{"formula": "Ru4Ir", "sg": "P-6m2, No. 187", "xc": "WC", "density of states within about 0.4 eV of the Fermi energy [states/eV per atom]": 0.841}
{"formula": "In3Al2As4Sb(100) surface", "sg": "Imm2, No. 44", "case": "8.5 Å thick film", "xc": "WC", "EA [eV]": 3.88}
{"formula": "Li5ReN4", "sg": "Pmmn", "xc": "DFT (PBEsol)", "mean atomic volume [Å³ per atom]": 10.7}
{"formula": "FeNi4", "sg": "I4/m", "xc": "PBEsol+SOC", "density of states within about 0.4 eV of the Fermi energy [states/eV per atom]": 1.176, "highest spin moment of any atom [μB]": 2.728, "maximum on-site orbital magnetic moment (absolute value) [μB]": 0.053}
{"formula": "Cd3Hg2S2Te3(010) surface", "sg": "Cm, No. 8", "case": "8.8 Å thick film", "xc": "MS1", "ionization potential (IP) [eV]": 5.47}
{"formula": "CdZnS2", "sg": "Pmn21", "case": "(100) surface, 3.9 Å film", "xc": "DFT (r2SCAN)", "calculated E_g^dir [eV]": 3.063}
{"formula": "MgZn2NiO4", "sg": "Cmmm, No. 65", "xc": "DFT (r2SCAN)", "effective mass of electrons [m₀]": 0.27}
{"formula": "Rh4Cu3Ag2", "sg": "Imm2, No. 44", "xc": "DFT (PBEsol)", "density of states within about 0.4 eV of the Fermi energy [states/eV per atom]": 1.148, "excess enthalpy over a mechanical mixture of I4/mmm Rh4Cu5 and I4/mmm Rh4Ag5 [meV per atom]": 29.09}
{"formula": "In8P3As5", "sg": "R3m, No. 160", "case": "neutral P antisite on the In site (site 2 of 8), 48-atom supercell", "xc": "hybrid DFT (HSE06)", "remark": "doubtful", "M_tot per cell [μB]": 0.500, "highest spin moment of any atom [μB]": 0.067}
{"formula": "KAgHfF6", "sg": "P312, No. 149", "case": "neutral He in an interstitial position, 27-atom supercell", "xc": "DFT (r2SCAN)", "largest displacement magnitude among host-lattice atoms [Å]": 0.208}
{"formula": "La2ScGe2", "sg": "P4/mbm, No. 127", "xc": "PET-OMat-S (machine-learned potential)", "mean atomic volume [Å³ per atom]": 26.3}
{"formula": "Rb2TaF2Br4", "sg": "C2/m, No. 12", "xc": "PET-MAD-S 1.6 (machine-learned potential)", "remark": "without LO-TO splitting", "highest Γ-point phonon frequency [cm-1]": 589}
{"formula": "TaIr3Al2", "sg": "P4/mmm, No. 123", "case": "neutral vacant Ir site (13-fold site), 24-atom supercell, referenced to the pure elements", "xc": "optB86b-vdW", "remark": "doubtful: it includes the strain energy of another functional's geometry", "formation enthalpy [eV]": 2.84}
{"formula": "Y3ZrO", "sg": "R-3m", "xc": "r2SCAN-L", "density of states within about 0.4 eV of the Fermi energy [states/eV per atom]": 1.201}
{"formula": "TmMn2Ge2", "sg": "I4/mmm, No. 139", "xc": "MACE-MPA-0 (machine-learned potential)", "mean atomic volume [Å³ per atom]": 16.6}
{"formula": "Hf2TiSe4Te2", "case": "neutral Se vacancy (site 2 of 4) in a sheet, 27-atom cell", "xc": "DFT (PBEsol)", "remark": "doubtful", "workfunction [eV]": 4.83}